crystal; system; functional; remark; result
dissociation of adsorbed CH3CH(CH3)OH into adsorbed CH3CH(CH3)O and H on Mo(110); -; harmonic transition-state theory on optB88-vdW//rev-vdW-DF2; the same calculation in rev-vdW-DF2 missed its lab check on barriers; "log10(k_f/s⁻¹) at 200 °C 11.5; log10(k_f/s⁻¹) at 300 °C 11.8; log10(k_f/s⁻¹) at 400 °C 12.0; log10 of the reverse rate constant in s⁻¹ at 300 °C, per site at unit coverages -2.9; log₁₀ of the surface reaction probability per collision from the gas phase at 300 °C 0.0"
reaction Ru(CH3C(O)CHC(CH2)O)(acac)(CO)2* → Ru(acac)(CO)2* + CH3C(O)CHC(CH2)O* on Ru(0001); acac: acetylacetonate; harmonic transition-state theory on RPBE//rev-vdW-DF2; no saddle, as the path falls straight to the products; "log10(k_f/s⁻¹) at 200 °C 5.7; log10(k_f/s⁻¹) at 300 °C 6.7; log10(k_f/s⁻¹) at 400 °C 7.5; log10 of the reverse rate constant in s⁻¹ at 300 °C, per site at unit coverages 3.1"